Calculated properties

Formula & Symmetry & Case & Theory & Remark & Result \\
\hline
thermal atomic layer deposition of ZrAl$_3$ on the Al-terminated D0₂₃ ZrAl$_3$(110) surface from ZrCl$_4$ followed by Al(C$_2$H$_5$)$_3$ & - & doses: 10 Pa for 2 s then 100 Pa for 10 s, with 5 s purges & a mean-field microkinetic model on r2SCAN+rVV10//rev-vdW-DF2 (worse than guessing on published processes) & this model missed its lab check; growth, with solid C favoured; the co-reactant alone keeps depositing its own metal & net Al growth per cycle at 300 °C 0.43 atoms/nm²; net Zr growth per cycle at 300 °C 0.15 atoms/nm² \\
Zr in place of one Ru atom 2.1 Å below the Al/Ru-terminated RuAl(110) surface & - & - & r2SCAN+rVV10 on rescaled rev-vdW-DF2 geometries & the same calculation in rev-vdW-DF2 missed its lab check on pure metals; the slab may have a lower magnetic state & substitution energy of Zr for Ru relative to bulk Zr and bulk Ru -0.56 eV; segregation energy ΔE$_{seg}$ referenced to a like site 4.2 Å beneath the surface (negative values favour this site) -0.89 eV \\
amorphous In-Ga-Zn oxide (In:Ga:Zn = 1:1:2) & - & O atom (bonded to 2 In and 2 Zn; 2.52 Å from the defect) at interstitial H (charge -1; as H on metal; nearest metals Zn at 1.8 Å, Zn at 1.8 Å, Zn at 2.5 Å, Zn at 2.7 Å and In at 3.0 Å) & DFT (r2SCAN) & such values missed their lab check; a learned potential made the glass; usually not the lowest form at this charge & C_Q (e²qQ/h) of ¹⁷O 1.70 MHz; quadrupole asymmetry parameter η 0.57 \\
outward diffusion of O at the Cu(111) surface & - & the most weakly bound atom of an adsorbed layer of 5.9 O atoms/nm² (3 per cell), with the others left on the surface, from its most stable site 2.15 to 4.3 Å deep to that up to 2.15 Å deep & BEEF-vdW on rescaled rev-vdW-DF2 geometries & not checked against measurements; metastable, as a structure with another adatom moved lies lower; a lower minimum on the inner side makes the barrier from there higher; the saddle leads to a state with another adatom moved & zero-point-exclusive overall barrier height 0.30 eV \\
hydroxylated (0001) slab of wurtzite ZnO (bridging OH: 5.6 nm⁻²) & - & surface O atom (bonded to H and Zn; accepting an H bond from O; 0.6 Å above the adsorbate-free surface's top heavy atom) beside the adsorbed product of the step OH* + H2O2 → OOH* + H2O, coverage 0.92 per nm² & r2SCAN ΔSCF on r2SCAN+rVV10 geometries & the slab has an unscreened polarization field; the slab's own field lowers the top's lines by roughly 0.2 eV against the substrate's; the product may have lower forms & binding energy E$_b$ of the oxygen 1s level with respect to the vacuum level of the surface without adsorbates (calibrated to one measured line) 534.25 eV; O 1s binding energy shift relative to the substrate peak 0.98 eV; initial-state contribution to the O 1s core-level shift relative to the substrate peak -0.38 eV \\
HfC & Fm-3m & Pd migration by the vacancy mechanism, on Hf's site, paired with a vacancy of Hf & optB86b-vdW on r2SCAN geometries & the same calculation in r2SCAN missed its lab check; a lower path may be missing & E$_a$ for diffusion at constant c$_v$ 3.38 eV \\
zircon-type ZrSiO$_4$ & - & phosphorus substitutional on silicon, net spin 0 μB at charge +1 and 1 μB at charge 0 & hybrid DFT (HSE06) & one charge is never the lowest (negative U) & (+/0) thermodynamic transition level above the valence band edge 5.96 eV; (+/0) thermodynamic transition level below the conduction band edge 0.50 eV \\
hydroxylated monoclinic ZrO2(001), with 7.5 bridging OH per nm² & - & C atom (in CH3AlCl; bonded to 3 H and Al) of the adsorbed product of the step O-H* + AlMe2Cl → O-AlMeCl* + CH4, coverage 0.93 per nm² & PBEsol ΔSCF on r2SCAN+rVV10 geometries & its lab check passed, but had no case like this; the product may have lower forms & binding energy E$_b$ of the carbon 1s level with respect to the vacuum level of the surface without adsorbates (calibrated to one measured line) 288.05 eV \\
a-In–Ga–Zn–O with cation ratio In:Ga:Zn = 5:1:6 & - & Zn atom (bonded to 6 O; 3.68 Å from the defect) at an O vacancy (charge 0; the missing O was bonded to 1 In, 1 Ga and 2 Zn; nearest metals Ga at 1.4 Å, Zn at 1.6 Å, Zn at 1.7 Å, In at 2.7 Å and Zn at 3.3 Å) & DFT (r2SCAN) & such values missed their lab check; a learned potential made the glass & C_Q(⁶⁷Zn) -17.6 MHz; quadrupole asymmetry parameter η 0.84 \\
monoclinic HfO$_2$ & - & zirconium substitutional on hafnium paired with a nitrogen substitutional on oxygen, charge +2, spin 1/2, on the O site with 3 Hf at a mean 2.08 Å, about C1 symmetry, nucleus: N with 1 O at 1.38 Å, 1 Zr at 2.15 Å and 1 Hf at 2.24 Å, part of the defect and with the most spin & hybrid DFT (HSE06) & - & ¹⁴N principal hyperfine coupling constant (smallest in magnitude) -4.69 MHz; ¹⁴N HFC principal value A$_{ii}$ (second largest in magnitude) -7.40 MHz; largest-magnitude principal component of the nitrogen-14 hyperfine interaction 114 MHz; core polarisation term of the ¹⁴N isotropic HFCC -40.1 MHz \\
tetragonal (P42/nmc) ZrO2 with N on 3.12% of the anion sites and Cl on 3.12% of the anion sites & - & stress-free, Zr32O60N2Cl2 cell & DFT-PBEsol & not checked against measurements; the tetragonal cell is distorted, and is tetragonal only on average & calculated E$_g$ (counting any defect levels) 3.5 eV \\
amorphous SiO2 on amorphous InGaZnO4 (model 2) & - & O atom (bonded to 1 Si at 1.60 Å and 1 In at 2.08 Å with an angle of 135°; 2.4 Å from the defect's centre; 0.7 Å into the amorphous SiO2 from the interface) at interstitial H (charge +1; 0.6 Å into the amorphous InGaZnO4 from the interface) in a stack & PBEsol ΔSCF on HSE06 geometries & atoms' shifts narrowly missed their lab check; one small model of the interface; atoms move off their sites & change in the same atom's O 1s binding energy on introducing the defect 0.90 eV; initial-state part of the defect-induced O 1s BE shift (same atom, with vs. without the defect) 1.05 eV; contribution of final-state screening to the oxygen 1s XPS shift compared with the same atom without the defect -0.15 eV \\